Crystal, Symmetry, System, Method, Remark, Result
B out-diffusion at the Rh(110) surface, -, "1.6 B/nm², most stable site at 2.15–4.3 Å depth → most stable site at depth ≤ 2.15 Å", RPBE + harmonic transition-state theory on rescaled rev-vdW-DF2 geometries and vibrations, not checked against measurements, decimal logarithm of the rate constant k in reciprocal seconds at 200 °C -5.4; decimal logarithm of the rate constant k in reciprocal seconds at 300 °C -2.2; decimal logarithm of the rate constant k in reciprocal seconds at 400 °C 0.1
GaP, -, "Sb atom occupying a Ga lattice site, charge -1, spin 1/2, about C3v symmetry, nucleus: P with 4 Ga at 2.36 to 2.37 Å, 3.85 Å from the atom with the most spin, mean of 3 alike", HSE, the isotropic part lacks core polarization, ³¹P A-tensor principal component of least magnitude 50.1 MHz; ³¹P A-tensor principal component of second-largest magnitude 50.2 MHz; strongest principal phosphorus-31 hyperfine coupling 56.0 MHz
wurtzite GaN co-doped with Be (12.5% of cation sites) and Ge (12.5% of cation sites), -, "stress-free, Ga₃₆Be₆Ge₆N₄₈ SQS supercell, one configuration", r²SCAN, not checked against measurements, lattice parameter a 3.136 Å; c-axis length 5.107 Å
bare (111) surface of cubic bixbyite Y₂O₃, -, "O atom (bonded to Mo) of intact adsorbed MoO2Cl2, at a coverage of 0.52/nm²", r2SCAN ΔSCF on r2SCAN+rVV10 geometries, "its lab check passed, but had no case like this; partly dissociated, with a bond stretched by over 18%; at best metastable, as a reacted form is lower; less sure, as electrons probably drifted into a level that the hole pulls down", "E_B(O 1s) (adsorbate-free surface E_vac = 0, calibrated to one experimental line) 536.11 eV; ΔBE(O 1s) vs. the substrate peak 2.30 eV; final-state contribution to the O 1s core-level shift relative to the substrate peak -0.22 eV"
pristine Ir(111), -, "band of the C-H stretch of CH3 bonded to O (the highest in wavenumber of 3 such; one mode per cell) at the reacting site before the step OMe* + H* → MeOH (earlier: MeOH dissociates at a bond to H), simulation cell of 1.0 nm²", GGA-PBEsol, such values missed their lab check in r2SCAN+rVV10, harmonic frequency 2946 cm⁻¹
amorphous In-Ga-O with In:Ga = 3:1, -, "O atom (bonded to 4 In; 3.67 Å from the defect) at an O vacancy holding two H (charge +2; as one H on metal and a hydroxyl; the missing O was bonded to 2 In and 2 Ga; nearest metals Ga at 1.8 Å, In at 2.4 Å, Ga at 2.4 Å, In at 2.4 Å and Ga at 3.4 Å)", LAK on r2SCAN geometries, "such values missed their lab check; a learned potential made the glass; the sign means little, as η is near 1", nuclear quadrupole coupling constant C_Q of ¹⁷O 1.65 MHz
wurtzite GaN, P63mc, "B on Ga's site next to Sc on Ga's site, in its lowest form at each charge", DD-r2SCAN, not checked against measurements, "lowest eigenvalue of the elastic dipole tensor in charge state +1, with the Fermi level at the VBM (positive for lattice expansion) -6.7 eV; middle eigenvalue of the elastic dipole tensor, charge state +1, E_F at the valence band maximum (positive for lattice expansion) -3.0 eV; largest principal value of the elastic dipole tensor in charge state +1 with the Fermi level at the VBM (positive for lattice expansion) 8.8 eV"
O interstitial in amorphous Ga-Zn-O (Ga:Zn = 5:1), -, "where the defect of charge 0 is a peroxide species, first O coordinated to Ga at 1.98 Å and Zn at 2.02 Å, second to Ga at 1.89 Å and Zn at 2.06 Å, E_F at the bottom of the conduction band, with respect to 1/2 O₂", DD-PBE0, "a learned potential made the glass; not checked against measurements, and a related check on crystals missed; one site in one model; includes a lasting rearrangement of the glass", E_f (q = 0) 0.83 eV